First-principles data

With HSE12s, we obtain for the (100) facet of Zr3Cr2N5 (space group C2/m, #12) (4.4 Å film) (remark: doubtful: it includes the strain energy of another functional's geometry) a surface energy per unit area of 2.4 J/m^2.
Calculations on the (100) facet of Cu2SnS3 (space group Cmc2_1, #36) (11.4 Å film) with PBEsol+U (remark: doubtful: it includes the strain energy of another functional's geometry) yield a surface energy per unit area of 0.3 J/m^2.
With DFT-PBEsol, we obtain for the (010) facet of Cu2ZnSiS3Se (space group Cm, #8) (14.8 Å film) a surface energy per unit area of 0.6 J/m^2.
With r2SCAN+SOC, we obtain for the (110) facet of Y5Au4Al (space group P4/mmm, #123) (10.1 Å film) a surface energy per unit area of 1.1 J/m^2.
Calculations on the (10-11) facet of Gadox (Gd2O2S) (5.9 Å film) with HISS (remark: doubtful: it includes the strain energy of another functional's geometry) yield a surface energy per unit area of 1.8 J/m^2.
With BLYP+D3, we obtain for the (100) facet of BaSr3Sb2O (space group I4mm, #107) (7.4 Å film) (remark: doubtful: it includes the strain energy of another functional's geometry) a surface energy per unit area of 1.0 J/m^2.
Calculations on the (100) surface of In3SnBi (space group C2/m) (11.4 Å film) with DFT-HSE06 (remark: doubtful: it includes the strain energy of another functional's geometry) yield a surface energy per unit area of 0.3 J/m^2.
With SevenNet-0 (machine-learned potential), we obtain for the (10-10) facet of Ag2V3S6Te (space group P-62m, #189) (4.7 Å film) a surface energy per unit area of 0.7 J/m^2.
Calculations on the (11-20) facet of LaYNi4Sn2 (space group P-6m2, #187) (6.5 Å film) with PET-OMat-S (machine-learned potential) yield a surface energy per unit area of 1.2 J/m^2.
Calculations on the (100) surface of BaMnN3 (space group Cmcm) (6.2 Å film) with DFT-HSE06 (remark: doubtful: it includes the strain energy of another functional's geometry) yield a surface energy per unit area of 0.6 J/m^2.
Calculations on the (110) surface of galena (PbS) (space group Fm-3m) (10.4 Å film) with DFT-r2SCAN yield a surface energy per unit area of 0.5 J/m^2.
Calculations on the (11-20) surface of SrHSBr (space group P63mc) (11.7 Å film) with DFT-PBEsol yield a surface energy per unit area of 0.3 J/m^2.
With HISS+SOC, we obtain for the (001) facet of CuSn2 (space group Pnma, #62) (5.9 Å film) (remark: doubtful: it includes the strain energy of another functional's geometry) a surface energy per unit area of 0.4 J/m^2.
With MS2, we obtain for the (10-11) surface of CaAg2S2 (space group P-3m1) (9.5 Å film) (remark: doubtful: it includes the strain energy of another functional's geometry) a surface energy per unit area of 0.4 J/m^2.
Calculations on the (100) facet of CaPdPtGe2 (space group I-4m2, #119) (8.6 Å film) with DFT-r2SCAN yield a surface energy per unit area of 1.0 J/m^2.
With BEEF-vdW, we obtain for the (010) facet of Ca2Pt2Cd (space group Immm, #71) (8.7 Å film) (remark: doubtful: it includes the strain energy of another functional's geometry) a surface energy per unit area of 0.9 J/m^2.